HSE06 + spin-orbit coupling gives SrSnSe₂ (Cm) a smallest eigenvalue of the σ/τ tensor at zero doping and 300 K of 5.8e-06 ×10¹⁸ per Ω m s, a smallest eigenvalue of the σ/τ tensor at zero doping and 600 K of 0.0057 ×10¹⁸ per Ω m s and a smallest eigenvalue of the σ/τ tensor at zero doping and 900 K of 0.072 ×10¹⁸ per Ω m s. r²SCAN gives Rb₂LiAsO₄ (Cmc2₁) a heat of formation of -1.9 eV/atom. r2SCAN+U predicts that Mn₃SnO₈ (P6₃mc) (evaluated at temperature T = 600 K) has a phonon thermal conductivity in the a direction inside one 100 nm grain of 7.5 W/(m·K), a κL along b in a single 100 nm grain of 7.5 W/(m·K) and a single-grain lattice thermal conductivity κl (c axis, 100 nm grain) of 5.2 W/(m·K). r2SCAN+rVV10 gives Ba₂InAlSe₅ (Cmc2₁) (evaluated at temperature T = 300 K) a cubic-to-harmonic force ratio in percent at classical thermal displacements of 20, a Γ_4ph as a percentage of Γ_total for heat-carrying phonons of 13 and a 100 × κC/(κP + κC) of 19. r2SCAN+rVV10 predicts that ZrGeSeS₃ (Cmc2₁) (remark: without LO-TO splitting) has a highest-frequency Γ mode without LO–TO splitting of 524 cm-1. r²SCAN gives BaLaGaO₄ (P2₁2₁2₁) a vibrational frequency with the highest IR intensity of 292 cm-1, an absolute infrared intensity of the most intense band of 386 km/mol, an infrared intensity sum of 5291 km/mol and a highest LO frequency of the IR-active modes of 703 cm-1. r²SCAN predicts that B-type Y₂O₃ (evaluated at temperature T = 600 K) has a 50% thermal conductivity accumulation frequency of 66 cm-1 and a 90% thermal conductivity accumulation frequency of 257 cm-1. r2SCAN+rVV10 and PBEsol+U gives CrSiSe₃ (R-3) a total (electronic + ionic) dielectric constant of 12. HSE06 gives Ba2InSbSe5 (Cmc21) a high-frequency dielectric constant ε∞ of 7.46, an optical refractive index of 2.73, an optical birefringence of 0.366, an electronic zero-frequency reflectivity R(0) of 0.215 and an electronic polarizability of 43.9 Å³ per formula unit. r2SCAN + spin-orbit coupling gives hole transport in Sr(PF₆)F (P-1) a thermopower at 300 K for a doping level of 1e+18 cm⁻³ of 707 uV/K, a thermopower at 300 K for a doping level of 1e+19 cm⁻³ of 509 uV/K, a thermopower at 300 K for a doping level of 1e+20 cm⁻³ of 309 uV/K and a thermopower at 300 K for a doping level of 1e+21 cm⁻³ of 94 uV/K. r²SCAN predicts that D022 NbPd3 (I4/mmm) (at 300 K) (remark: metallic, and in good metals electrons carry most of the heat; the lattice part leaves out scattering by electrons, so may be too high) has an electronic thermal conductivity κe at 300 K estimated using the Wiedemann-Franz law of 56 W/(m·K), a lattice component of thermal conductivity (κl) of 11 W/(m·K), a lattice contribution to thermal conductivity in the isotopically pure limit of 11 W/(m·K), a lattice thermal conductivity at a crystallite size of 100 nm of 8.4 W/(m·K), a lattice heat diffusivity of 4.1 mm²/s, a volumetric heat capacity at constant volume of 2.59 MJ/(m³ K) and a heat-capacity-weighted anharmonic linewidth-to-frequency ratio in percent of 0.75. r2SCAN + spin-orbit coupling predicts that conduction-band electrons in Li₅TaO₅ (C2/c) has a thermopower at 300 K for a doping level of 1e+18 cm⁻³ of -459 uV/K, a thermopower at 300 K for a doping level of 1e+19 cm⁻³ of -265 uV/K, a thermopower at 300 K for a doping level of 1e+20 cm⁻³ of -100 uV/K and a thermopower at 300 K for a doping level of 1e+21 cm⁻³ of -22 uV/K. r²SCAN predicts that Tb2S3 (Pnma) has an average on-site force constant of Tb of 129 N/m and an average on-site force constant of S of 113 N/m. r²SCAN gives LaRu₂As₂ (I4/mmm) a superconducting critical temperature Tc at μ* = 0.10 of 7.1 K and a superconducting critical temperature Tc at μ* = 0.16 of 5.3 K. r2SCAN+U predicts that PbCrO(BO₃) (Pnma) (evaluated at temperature T = 300 K) has a cubic-to-harmonic force ratio in percent at classical thermal displacements of 13, a Γ_4ph as a percentage of Γ_total for heat-carrying phonons of 7 and a 100 × κC/(κP + κC) of 4. r²SCAN gives LaZnPO (R-3m) an rms atomic displacement of lanthanum per Cartesian direction at 298 K of 0.070 Å, an rms atomic displacement of zinc per Cartesian direction at 298 K of 0.094 Å, an rms atomic displacement of phosphorus per Cartesian direction at 298 K of 0.078 Å and an rms atomic displacement of oxygen per Cartesian direction at 298 K of 0.085 Å.